formula; symmetry; system; method; work function [eV]
LaPdCu (0001) surface; #187; top layer PdCu, then La; r2SCAN meta-GGA; 4.75